Calculated properties

We ran DFT (r2SCAN) on trigonal Mo3Ni7P11S2Ta2 in P3m1, trigonal and found that its D_calc is 6.93 g/cc, its ΔE vs. competing phases is 18 meV atom⁻¹, its cohesive energy of the solid is 5.01 eV per atom and its total DOS at the Fermi energy is 0.34 per eV per atom.
In the lab, F2Kr (solid) shows a density of 3.24 g/cm³ (tetragonal, calculated from lattice constants, X-ray). When beta-F2Kr is calculated with r2SCAN+rVV10, the D_calc is 3.51 g/cc, the ΔE vs. competing phases is 19 meV atom⁻¹ and the cohesive energy of the solid is 0.73 eV per atom.
We ran DFT (r2SCAN) on In3Hf6N4 in P-6m2 and found that its D_calc is 11.81 g/cc, its ΔE vs. competing phases is 145 meV atom⁻¹, its cohesive energy of the solid is 6.12 eV per atom and its total DOS at the Fermi energy is 0.34 per eV per atom.
We ran r2SCAN+rVV10 on hexagonal LiNSn in P63mc, hexagonal and found that its D_calc is 5.16 g/cc, its ΔE vs. competing phases is 56 meV atom⁻¹ and its cohesive energy of the solid is 3.58 eV per atom.
When rhombohedral Ba9O2Pd6 in R-3, rhombohedral is calculated with DFT (PBEsol), the D_calc is 6.38 g/cc, the ΔE vs. competing phases is 57 meV atom⁻¹ and the total DOS at the Fermi energy is 0.59 per eV per atom.
When trigonal As2HfZn in P3m1, trigonal is calculated with hybrid DFT (HSE06), the D_calc is 7.51 g/cc.
When monoclinic AlGa3Nd4O16Sr4 in C2, monoclinic is calculated with rev-vdW-DF2, the D_calc is 6.45 g/cc.
We ran DFT (r2SCAN) on tetragonal AlOs2Re3V3W in I4/mmm, tetragonal and found that its D_calc is 15.41 g/cc, its cohesive energy of the solid is 6.80 eV per atom and its total DOS at the Fermi energy is 0.386 per eV per atom.
We ran r2SCAN+rVV10 on monoclinic MoO8PSi7Sr23 in Pm, monoclinic and found that its D_calc is 4.13 g/cc, its ΔE vs. competing phases is 107 meV atom⁻¹ and its cohesive energy of the solid is 4.23 eV per atom.
When cubic NbRh2Zn in Fm-3m, cubic is calculated with DFT (r2SCAN), the D_calc is 10.32 g/cc, the cohesive energy of the solid is 5.24 eV per atom and the total DOS at the Fermi energy is 0.719 per eV per atom.
We ran DFT (r2SCAN) on orthorhombic CaLaNNi in Cmcm, orthorhombic and found that its D_calc is 5.29 g/cc, its cohesive energy of the solid is 4.62 eV per atom and its total DOS at the Fermi energy is 0.378 per eV per atom.
When Bi2SiO5 in Cmc21 is calculated with r2SCAN+rVV10, the D_calc is 7.97 g/cc, the ΔE vs. competing phases is 2 meV atom⁻¹ and the cohesive energy of the solid is 5.07 eV per atom.
When orthorhombic NiSSe in Imma, orthorhombic is calculated with DFT (r2SCAN), the D_calc is 5.05 g/cc, the ΔE vs. competing phases is 58 meV atom⁻¹, the cohesive energy of the solid is 3.70 eV per atom and the total DOS at the Fermi energy is 0.28 per eV per atom.
When tetragonal IrNi2Pd7 in P4/mmm, tetragonal is calculated with DFT (r2SCAN), the D_calc is 12.48 g/cc, the ΔE vs. competing phases is 31 meV atom⁻¹, the cohesive energy of the solid is 4.50 eV per atom and the total DOS at the Fermi energy is 1.26 per eV per atom.
We ran DFT (PBEsol) on tetragonal Al7IrRe5 in I4mm, tetragonal and found that its D_calc is 11.97 g/cc, its ΔE vs. competing phases is 53 meV atom⁻¹ and its total DOS at the Fermi energy is 0.33 per eV per atom.
We ran DFT (r2SCAN) on tetragonal Mo4TaTi in P4/mmm, tetragonal and found that its D_calc is 10.60 g/cc, its ΔE vs. competing phases is 12 meV atom⁻¹, its cohesive energy of the solid is 6.02 eV per atom and its total DOS at the Fermi energy is 0.57 per eV per atom.